Relaxed structures from a DFT study of an O vacancy near the interface of Al2O3 on Ge(001)

They can include metastable forms and reference structures, such as a clean host or a free molecule. Learned potentials proposed many of the starting structures, and made any amorphous part.

A periodic cell (Al52Ge96H4O89, charge -1, net moment 1 μB), relaxed in r2SCAN:
241
Lattice="11.3521 0 0 0 11.3521 0 0.9681 0.4424 29.8057" pbc="T T T"
O 8.515 8.769 0.082
Ge 5.03 10.569 0.427
Ge 2.075 1.967 0.514
Ge 4.408 4.237 0.472
Ge 7.492 1.416 0.696
Ge 10.596 4.871 0.726
Ge 1.076 6.534 0.809
Ge 7.465 7.454 0.83
Ge 9.882 9.716 0.878
Ge 3.358 0.313 1.884
Ge 5.98 2.93 1.906
Ge 0.298 3.023 1.907
Ge 3.08 5.73 1.95
Ge 5.831 8.793 1.984
Ge 8.85 5.848 2.091
Ge 0.241 8.464 2.066
Ge 8.773 0.055 2.202
Ge 1.76 10.105 3.212
Ge 4.47 7.238 3.33
Ge 10.292 1.539 3.383
Ge 7.345 4.397 3.361
Ge 4.645 1.583 3.493
Ge 1.763 4.289 3.455
Ge 7.339 9.983 3.549
Ge 10.193 7.217 3.618
Ge 0.366 0.11 4.762
Ge 8.804 2.953 4.773
Ge 5.933 5.83 4.772
Ge 3.082 8.66 4.757
Ge 5.982 0.111 4.91
Ge 3.162 2.922 4.894
Ge 0.316 5.723 4.865
Ge 8.77 8.621 4.974
Ge 10.221 4.326 6.25
Ge 4.559 4.4 6.247
Ge 1.702 7.215 6.236
Ge 4.519 10.023 6.237
Ge 10.259 10.081 6.243
Ge 1.737 1.484 6.271
Ge 7.424 1.541 6.272
Ge 7.343 7.166 6.298
Ge 8.843 0.119 7.687
Ge 0.285 2.906 7.659
Ge 5.971 2.96 7.66
Ge 8.798 5.736 7.664
Ge 3.128 5.795 7.664
Ge 0.272 8.613 7.66
Ge 5.93 8.615 7.671
Ge 3.135 11.416 7.684
Ge 4.559 1.503 9.08
Ge 10.247 1.52 9.122
Ge 1.708 4.336 9.076
Ge 7.399 4.335 9.098
Ge 4.533 7.201 9.095
Ge 10.206 7.167 9.082
Ge 1.702 10.008 9.079
Ge 7.384 10.025 9.076
Ge 3.106 2.883 10.503
Ge 8.788 2.905 10.519
Ge 11.635 5.746 10.501
Ge 5.979 5.782 10.469
Ge 3.085 8.583 10.495
Ge 8.772 8.571 10.499
Ge 11.679 11.44 10.498
Ge 5.996 11.461 10.51
Ge 4.572 4.334 11.831
Ge 10.228 10.017 11.839
Ge 10.216 4.308 11.92
Ge 1.688 7.171 11.945
Ge 4.499 10.036 11.851
Ge 1.71 1.464 12
Ge 7.415 1.499 11.994
Ge 7.347 7.161 11.967
Ge 5.947 2.978 13.326
Ge 3.143 5.677 13.257
Ge 5.854 8.629 13.29
Ge 11.61 8.652 13.304
Ge 8.9 11.382 13.338
Ge 11.544 2.837 13.385
Ge 8.787 5.689 13.351
Ge 3.181 11.383 13.406
Ge 7.306 10.053 14.64
Ge 1.779 4.204 14.67
Ge 4.496 7.108 14.712
Ge 10.17 7.23 14.679
Ge 4.634 1.515 14.783
Ge 1.641 10.016 14.831
Ge 7.48 4.185 14.857
Ge 10.325 1.309 14.964
Ge 11.763 5.828 15.842
Ge 6.516 0.572 15.986
Ge 6.259 5.957 15.994
Ge 8.524 8.5 16.028
Ge 2.754 2.398 16.105
Ge 2.805 8.286 16.109
Ge 8.399 2.251 16.154
Ge 0.783 0.31 16.53
O 7.444 7.145 16.717
O 1.471 7.048 16.834
H 11.062 5.156 17.04
O 3.557 9.095 17.437
O 9.079 9.431 17.372
H 6.123 11.579 17.414
O 6.143 3.274 17.517
O 3.266 3.371 17.635
O 5.568 5.886 17.674
O 8.752 2.452 17.923
O 11.716 10.942 18.07
Al 4.89 4.233 18.19
O 6.442 9.125 18.158
Al 6.547 7.325 18.529
Al 1.013 6.8 18.61
Al 1.852 3.417 18.74
Al 4.752 9.172 18.667
Al 7 2.493 18.881
O 1.854 5.236 18.9
O 11.469 3.145 18.961
Al 8.307 9.341 18.967
O 5.756 1.34 19.277
O 10.766 6.223 19.343
O 1.3 8.335 19.276
O 8.098 7.555 19.396
Al 11.698 9.783 19.408
Al 9.882 2.228 19.484
O 5.032 7.694 19.595
O 4.457 4.697 19.812
O 10.046 9.163 19.822
O 4.44 10.412 19.893
O 7.668 10.609 20.042
O 8.206 1.771 20.117
O 6.94 3.833 20.096
Al 11.138 4.63 20.13
Al 6.011 11.314 20.206
O 2.501 3.118 20.337
Al 9.766 7.452 20.328
O 10.33 0.706 20.547
Al 2.811 4.99 20.467
O 9.741 3.716 20.637
O 1.376 10.714 20.71
Al 3.111 10.507 21.085
Al 5.685 4.43 21.176
O 3.036 6.588 21.219
Al 8.581 0.335 21.259
Al 8.169 3.199 21.344
O 1.054 5.039 21.314
Al 4.598 7.564 21.322
Al 11.652 0.458 21.666
O 5.673 6.136 21.68
O 11.165 7.428 21.729
O 8.784 6.984 21.826
Al 2.734 2.423 21.942
O 3.444 0.686 22.03
Al 1.405 6.687 21.952
O 3.53 9.04 22.02
O 6.207 11.485 21.99
O 4.551 3.378 22.104
O 6.236 8.495 22.134
O 0.976 1.92 22.347
Al 7.09 6.948 22.308
O 8.611 1.755 22.436
O 7.298 4.294 22.455
O 8.505 10.376 22.641
Al 4.895 0.607 23.086
Al 10.04 7.133 23.067
Al 6.757 9.9 23.083
O 11.266 10.916 23.163
O 2.57 3.28 23.552
O 1.676 6.774 23.625
Al 3.841 9.096 23.78
Al 4.298 3.504 23.856
O 5.105 10.394 23.906
O 7.393 6.481 23.996
Al 9.734 10.287 23.961
Al 8.803 1.884 24.142
Al 0.871 2.71 24.066
Al 7.125 4.614 24.168
O 10.364 5.811 24.245
O 9.986 8.49 24.184
O 4.822 1.856 24.318
O 10.264 2.898 24.383
O 4.425 7.619 24.385
O 7.354 2.772 24.64
O 5.306 4.808 24.57
Al 1.031 10.935 24.575
Al 12.103 5.949 24.744
O 2.572 10.041 24.652
O 7.151 9.17 24.828
O 9.004 11.645 24.947
O 1.297 1.254 25.074
O 0.83 4.256 25.192
Al 9.931 4.392 25.387
Al 7.646 7.525 25.386
Al 4.907 6.38 25.452
O 11.201 10.09 25.594
O 8.161 4.726 25.723
Al 10.712 8.284 25.952
Al 5.164 1.503 26.062
O 6.567 0.418 26.182
O 12.003 6.996 26.169
Al 6.416 10.015 26.264
Al 7.295 3.256 26.386
O 9.044 7.674 26.426
Al 3.243 10.163 26.374
O 3.717 0.597 26.458
O 6.34 6.935 26.482
O 2.757 3.111 26.64
O 3.775 5.899 26.726
Al 8.391 11.731 26.709
Al 2.121 1.455 26.775
O 5.618 3.021 26.84
Al 0.91 3.847 26.972
O 2.762 8.517 26.964
O 4.881 9.621 26.962
O 8.457 2.17 27.052
O 10.443 4.04 27.051
O 1.693 10.98 27.234
Al 2.145 6.842 27.276
O 7.92 10.002 27.312
Al 11.264 10.594 27.44
O 9.993 0.419 27.54
O 11.948 2.182 27.526
Al 3.49 4.348 27.595
O 10.713 8.932 27.673
Al 10.138 2.285 27.795
O 1.787 5.094 27.865
Al 8.977 8.706 27.957
Al 6.395 6.847 28.285
Al 3.878 8.625 28.44
O 6.254 5.204 28.87
O 7.997 7.486 28.899
H 5.566 10.52 28.878
O 2.634 1.365 28.977
O 2.542 7.34 28.975
Al 2.13 11.053 29.003
O 5.241 7.799 29.082
H 10.983 5.048 29.157
O 11.763 10.826 29.313
O 3.968 3.777 29.353
O 9.672 2.577 29.488
O 3.291 9.93 29.46
O 7.336 0.736 29.675

A periodic cell (Al52Ge96H4O89, charge -2), relaxed in r2SCAN:
241
Lattice="11.3521 0 0 0 11.3521 0 0.9681 0.4424 29.8057" pbc="T T T"
O 8.517 8.781 0.076
Ge 5.04 10.588 0.424
Ge 2.081 1.98 0.509
Ge 4.412 4.248 0.467
Ge 7.496 1.431 0.69
Ge 10.6 4.89 0.727
Ge 1.079 6.551 0.806
Ge 7.468 7.468 0.835
Ge 9.884 9.73 0.877
Ge 3.365 0.331 1.88
Ge 5.987 2.948 1.898
Ge 0.303 3.038 1.899
Ge 3.086 5.748 1.941
Ge 5.837 8.815 1.984
Ge 8.857 5.867 2.095
Ge 0.247 8.483 2.063
Ge 8.777 0.074 2.196
Ge 1.764 10.127 3.21
Ge 4.472 7.26 3.325
Ge 10.294 1.561 3.378
Ge 1.768 4.311 3.447
Ge 7.348 4.417 3.358
Ge 4.652 1.606 3.487
Ge 7.345 10.008 3.547
Ge 10.2 7.241 3.618
Ge 0.371 0.136 4.751
Ge 8.808 2.976 4.769
Ge 5.937 5.855 4.765
Ge 3.084 8.683 4.753
Ge 5.987 0.138 4.906
Ge 3.17 2.949 4.885
Ge 0.323 5.747 4.861
Ge 8.778 8.648 4.972
Ge 4.564 4.428 6.243
Ge 10.225 4.354 6.244
Ge 1.705 7.242 6.236
Ge 4.521 10.052 6.231
Ge 10.266 10.114 6.239
Ge 1.742 1.516 6.256
Ge 7.428 1.568 6.272
Ge 7.346 7.194 6.291
Ge 8.85 0.149 7.686
Ge 0.293 2.936 7.65
Ge 5.975 2.989 7.657
Ge 3.132 5.823 7.661
Ge 8.802 5.768 7.655
Ge 0.276 8.645 7.656
Ge 5.935 8.646 7.663
Ge 3.136 11.452 7.672
Ge 4.556 1.535 9.073
Ge 10.258 1.555 9.117
Ge 1.709 4.367 9.075
Ge 7.408 4.368 9.092
Ge 4.536 7.237 9.089
Ge 10.207 7.201 9.076
Ge 1.707 10.05 9.071
Ge 7.387 10.056 9.072
Ge 3.106 2.914 10.504
Ge 8.802 2.943 10.512
Ge 5.984 5.817 10.457
Ge 11.635 5.783 10.491
Ge 3.091 8.628 10.485
Ge 8.777 8.605 10.497
Ge 5.993 11.493 10.495
Ge 11.684 11.477 10.497
Ge 4.575 4.375 11.821
Ge 10.23 10.054 11.837
Ge 10.231 4.343 11.922
Ge 1.685 7.223 11.927
Ge 4.499 10.079 11.853
Ge 1.71 1.499 12.01
Ge 7.419 1.532 11.969
Ge 7.347 7.194 11.964
Ge 3.135 5.732 13.226
Ge 5.962 3.012 13.298
Ge 8.789 5.72 13.344
Ge 5.852 8.662 13.285
Ge 11.625 8.704 13.307
Ge 8.901 11.434 13.323
Ge 11.542 2.867 13.401
Ge 3.177 11.415 13.417
Ge 7.311 10.091 14.622
Ge 1.804 4.259 14.654
Ge 4.476 7.15 14.703
Ge 10.169 7.271 14.664
Ge 4.638 1.581 14.763
Ge 7.489 4.203 14.849
Ge 1.598 10.104 14.868
Ge 10.361 1.288 14.974
Ge 11.759 5.861 15.818
Ge 6.509 0.611 15.957
Ge 6.239 5.973 15.967
Ge 8.51 8.521 16.017
Ge 8.423 2.252 16.136
Ge 2.751 2.442 16.083
Ge 2.769 8.331 16.103
Ge 0.765 0.315 16.714
O 7.42 7.164 16.698
O 1.442 7.076 16.853
H 11.052 5.166 17.003
O 9.059 9.411 17.39
H 6.114 11.582 17.376
O 6.156 3.283 17.526
O 3.522 9.088 17.465
O 3.293 3.408 17.627
O 5.555 5.892 17.658
O 8.756 2.439 17.922
O 11.676 10.738 18.131
Al 4.89 4.239 18.173
O 6.425 9.12 18.173
Al 6.529 7.316 18.51
Al 0.997 6.764 18.612
Al 1.86 3.384 18.71
Al 4.734 9.161 18.674
Al 7.002 2.485 18.875
O 1.834 5.204 18.897
O 11.474 3.115 18.965
Al 8.298 9.312 18.981
O 5.759 1.332 19.282
O 10.743 6.182 19.337
O 8.071 7.52 19.398
O 1.311 8.231 19.411
Al 9.878 2.212 19.475
Al 11.692 9.674 19.5
O 5.018 7.679 19.596
O 4.461 4.689 19.807
O 10.02 9.103 19.864
O 4.433 10.402 19.904
O 8.205 1.757 20.117
O 6.947 3.82 20.102
Al 11.149 4.596 20.12
O 7.667 10.591 20.05
Al 6.01 11.3 20.199
O 2.507 3.092 20.32
Al 9.733 7.391 20.329
Al 2.808 4.967 20.452
O 10.326 0.692 20.555
O 9.747 3.694 20.64
O 1.369 10.669 20.755
Al 3.11 10.486 21.098
Al 5.681 4.416 21.165
O 3.043 6.551 21.229
Al 8.581 0.324 21.256
Al 8.172 3.187 21.344
O 1.056 5.016 21.311
Al 4.588 7.538 21.318
Al 11.648 0.446 21.67
O 5.666 6.116 21.69
O 11.142 7.388 21.73
O 8.766 6.949 21.835
Al 2.737 2.409 21.93
Al 1.398 6.677 21.925
O 3.442 0.672 22.035
O 3.53 9.017 22.026
O 6.203 11.469 21.99
O 4.557 3.357 22.098
O 6.233 8.478 22.14
O 0.979 1.908 22.345
Al 7.077 6.93 22.315
O 8.607 1.741 22.438
O 7.308 4.283 22.462
O 8.501 10.366 22.644
Al 4.895 0.595 23.084
Al 10.028 7.116 23.069
Al 6.754 9.889 23.077
O 11.257 10.914 23.172
O 2.574 3.269 23.543
O 1.662 6.777 23.606
Al 4.301 3.492 23.848
Al 3.841 9.082 23.782
O 5.103 10.383 23.908
O 7.383 6.471 24.006
Al 9.728 10.278 23.96
Al 8.805 1.874 24.142
Al 0.877 2.703 24.059
Al 7.126 4.602 24.169
O 9.982 8.48 24.184
O 4.827 1.846 24.316
O 10.358 5.802 24.252
O 10.265 2.89 24.381
O 4.423 7.608 24.394
O 7.357 2.761 24.645
O 5.306 4.795 24.572
O 2.572 10.038 24.648
Al 1.03 10.931 24.576
Al 12.103 5.946 24.731
O 7.153 9.163 24.83
O 9.007 11.636 24.95
O 1.301 1.25 25.073
O 0.837 4.252 25.181
Al 9.929 4.385 25.383
Al 7.648 7.521 25.389
Al 4.915 6.369 25.453
O 11.206 10.081 25.597
O 8.161 4.717 25.725
Al 10.714 8.278 25.951
Al 5.171 1.497 26.059
O 6.573 0.412 26.182
O 12.008 6.992 26.159
Al 6.42 10.01 26.264
Al 7.3 3.247 26.388
O 9.047 7.671 26.429
Al 3.246 10.163 26.369
O 3.722 0.595 26.454
O 6.343 6.931 26.484
O 2.761 3.112 26.636
O 3.778 5.898 26.726
Al 8.397 11.724 26.711
Al 2.127 1.455 26.775
O 5.626 3.01 26.842
Al 0.912 3.846 26.961
O 10.447 4.037 27.043
O 2.764 8.517 26.955
O 4.883 9.619 26.957
O 8.465 2.163 27.05
O 1.699 10.98 27.231
Al 2.146 6.843 27.269
O 7.925 9.998 27.312
Al 11.271 10.587 27.442
O 10 0.413 27.538
O 11.952 2.182 27.52
Al 3.484 4.352 27.595
O 10.721 8.924 27.673
Al 10.145 2.282 27.792
O 1.784 5.096 27.855
Al 8.984 8.705 27.962
Al 6.403 6.849 28.286
Al 3.881 8.624 28.432
O 6.264 5.205 28.863
O 8.001 7.489 28.902
H 5.569 10.533 28.879
O 2.639 1.372 28.97
O 2.544 7.342 28.966
Al 2.138 11.059 29.002
O 5.244 7.8 29.076
H 10.986 5.075 29.157
O 3.97 3.791 29.34
O 11.77 10.827 29.307
O 3.297 9.932 29.448
O 9.681 2.584 29.48
O 7.346 0.75 29.66

A periodic cell (Al52Ge96H4O89, charge -1, net moment 1 μB), relaxed in r2SCAN:
241
Lattice="11.3521 0 0 0 11.3521 0 0.9681 0.4424 29.8057" pbc="T T T"
O 8.531 8.762 0.075
Ge 5.053 10.571 0.421
Ge 2.105 1.993 0.496
Ge 4.421 4.247 0.455
Ge 7.492 1.418 0.698
Ge 10.601 4.863 0.734
Ge 1.077 6.532 0.812
Ge 7.474 7.45 0.833
Ge 9.892 9.716 0.884
Ge 3.351 0.299 1.85
Ge 5.967 2.92 1.902
Ge 0.301 2.999 1.887
Ge 3.084 5.719 1.947
Ge 5.835 8.785 1.981
Ge 8.846 5.831 2.089
Ge 0.241 8.456 2.077
Ge 8.773 0.05 2.203
Ge 1.772 10.092 3.213
Ge 4.476 7.225 3.329
Ge 10.3 1.528 3.382
Ge 1.758 4.267 3.442
Ge 7.342 4.379 3.356
Ge 4.631 1.56 3.478
Ge 7.339 9.973 3.546
Ge 10.187 7.201 3.615
Ge 0.362 0.083 4.758
Ge 8.792 2.925 4.763
Ge 5.929 5.804 4.77
Ge 3.071 8.627 4.752
Ge 5.969 0.092 4.9
Ge 3.149 2.894 4.884
Ge 0.31 5.7 4.856
Ge 8.766 8.604 4.971
Ge 10.212 4.3 6.237
Ge 4.551 4.365 6.235
Ge 1.702 7.182 6.233
Ge 4.512 9.993 6.227
Ge 10.258 10.056 6.242
Ge 1.73 1.455 6.274
Ge 7.415 1.517 6.264
Ge 7.341 7.145 6.294
Ge 5.951 2.92 7.649
Ge 3.116 5.746 7.649
Ge 0.262 8.571 7.646
Ge 0.269 2.875 7.654
Ge 8.789 5.706 7.658
Ge 5.919 8.585 7.667
Ge 3.129 11.378 7.684
Ge 8.827 11.437 7.673
Ge 4.553 1.465 9.084
Ge 10.221 1.487 9.112
Ge 1.706 4.292 9.07
Ge 7.37 4.308 9.079
Ge 4.525 7.149 9.075
Ge 10.207 7.128 9.08
Ge 1.692 9.959 9.069
Ge 7.379 9.995 9.071
Ge 3.093 2.838 10.503
Ge 8.749 2.88 10.5
Ge 5.958 5.741 10.471
Ge 11.631 5.691 10.493
Ge 3.076 8.515 10.477
Ge 8.753 8.521 10.482
Ge 5.986 11.416 10.513
Ge 11.664 11.403 10.471
Ge 4.556 4.29 11.844
Ge 4.501 9.953 11.827
Ge 10.215 9.974 11.801
Ge 10.183 4.273 11.897
Ge 1.703 7.091 11.943
Ge 1.692 1.415 11.981
Ge 7.377 1.495 11.994
Ge 7.336 7.118 11.964
Ge 11.601 8.58 13.24
Ge 11.505 2.794 13.341
Ge 3.134 5.592 13.319
Ge 8.777 5.659 13.349
Ge 5.835 8.552 13.301
Ge 3.181 11.314 13.34
Ge 8.873 11.354 13.276
Ge 5.897 2.951 13.384
Ge 7.286 10.05 14.576
Ge 1.71 4.105 14.694
Ge 10.179 7.213 14.658
Ge 1.67 9.899 14.73
Ge 4.54 1.441 14.791
Ge 4.517 7.027 14.781
Ge 10.273 1.268 14.909
Ge 7.493 4.172 14.892
Ge 11.731 5.784 15.845
Ge 6.466 0.527 15.947
Ge 2.509 2.122 16.027
Ge 8.599 8.608 15.965
Ge 8.369 2.192 16.146
Ge 6.382 6.003 16.073
Ge 2.812 8.234 16.103
Ge 0.754 11.555 16.3
O 7.506 7.312 16.674
O 1.454 7.018 16.811
H 11.009 5.166 17.059
O 9.116 9.576 17.311
O 3.545 9.09 17.417
H 6.115 11.524 17.377
O 6.202 3.302 17.538
O 2.766 2.647 17.668
O 5.921 5.995 17.849
O 8.743 2.325 17.946
O 11.856 10.991 17.951
O 6.435 9.276 18.175
Al 6.651 7.53 18.55
Al 1.029 6.784 18.584
Al 4.73 9.223 18.65
Al 5.621 4.46 18.654
Al 7.03 2.365 18.827
Al 1.746 3.335 18.819
O 1.852 5.187 18.833
Al 8.461 9.479 18.948
O 11.363 3.189 19.06
O 5.802 1.232 19.199
O 1.338 8.337 19.221
O 10.765 6.28 19.339
Al 11.805 9.835 19.303
O 8.195 7.716 19.38
Al 9.839 2.27 19.534
O 5.082 7.771 19.602
O 10.153 9.263 19.768
O 4.452 4.771 19.88
O 4.425 10.429 19.909
O 6.788 3.912 19.993
O 7.749 10.662 20.06
O 8.14 1.858 20.193
Al 11.062 4.692 20.155
Al 6.042 11.252 20.191
Al 9.827 7.557 20.326
O 2.482 3.188 20.403
Al 2.777 5.032 20.407
O 10.292 0.779 20.578
O 9.637 3.82 20.666
O 1.383 10.77 20.666
Al 3.11 10.553 21.094
O 3.015 6.641 21.163
Al 8.555 0.383 21.326
Al 5.634 4.475 21.307
O 1.011 5.119 21.281
Al 4.577 7.613 21.304
Al 8.143 3.22 21.396
Al 11.646 0.485 21.658
O 5.667 6.205 21.718
O 11.167 7.518 21.726
O 8.788 7.039 21.8
Al 1.402 6.748 21.927
O 3.448 0.72 22.044
Al 2.729 2.459 21.977
O 3.52 9.076 22.027
O 6.24 11.533 21.971
O 6.254 8.572 22.122
O 4.548 3.359 22.164
Al 7.095 7.037 22.307
O 0.971 1.94 22.363
O 7.195 4.286 22.428
O 8.617 1.806 22.482
O 8.516 10.421 22.68
Al 4.918 0.654 23.073
Al 10.037 7.176 23.058
Al 6.773 9.939 23.116
O 11.284 10.939 23.16
O 2.556 3.309 23.585
O 1.685 6.798 23.599
Al 3.854 9.141 23.784
Al 4.278 3.509 23.92
O 5.122 10.438 23.889
O 7.415 6.501 23.972
Al 9.764 10.322 23.992
Al 0.862 2.732 24.088
Al 8.812 1.915 24.191
Al 7.11 4.646 24.171
O 10.367 5.843 24.218
O 9.983 8.518 24.186
O 4.83 1.866 24.343
O 10.268 2.931 24.399
O 4.44 7.657 24.374
O 7.358 2.822 24.635
O 5.298 4.842 24.573
Al 1.045 10.972 24.583
Al 12.108 5.984 24.724
O 2.585 10.079 24.658
O 7.153 9.181 24.837
O 9.014 11.673 24.97
O 1.299 1.285 25.094
O 12.165 4.297 25.196
Al 9.942 4.437 25.391
Al 7.658 7.533 25.387
Al 4.898 6.421 25.455
O 11.194 10.126 25.583
O 8.165 4.769 25.714
Al 10.713 8.312 25.95
Al 5.179 1.511 26.084
O 12.005 7.031 26.146
O 6.582 0.428 26.193
Al 6.431 10.025 26.284
Al 7.304 3.295 26.391
O 9.054 7.689 26.427
Al 3.246 10.195 26.388
O 3.724 0.624 26.48
O 6.344 6.947 26.471
O 2.756 3.154 26.632
Al 8.398 0.397 26.734
O 3.759 5.939 26.716
Al 2.132 1.493 26.813
O 5.637 3.035 26.835
O 4.884 9.633 26.946
O 8.473 2.199 27.027
Al 0.897 3.885 26.974
O 2.755 8.549 26.965
O 10.434 4.079 27.056
O 1.691 11.009 27.235
Al 2.13 6.881 27.276
O 7.936 10.014 27.319
O 11.944 2.223 27.532
Al 11.268 10.621 27.452
O 9.998 0.446 27.558
Al 3.464 4.398 27.598
O 10.724 8.957 27.663
Al 10.139 2.318 27.805
O 1.77 5.136 27.858
Al 8.992 8.718 27.971
Al 6.407 6.856 28.281
Al 3.873 8.637 28.442
O 2.637 1.398 28.945
O 6.287 5.213 28.86
O 8.002 7.497 28.894
H 5.599 10.499 28.877
O 2.531 7.367 28.976
Al 2.137 11.081 29.009
O 5.236 7.798 29.062
H 10.986 5.058 29.163
O 3.975 3.823 29.312
O 11.772 10.838 29.32
O 3.306 9.959 29.445
O 9.658 2.604 29.489
O 7.362 0.731 29.648
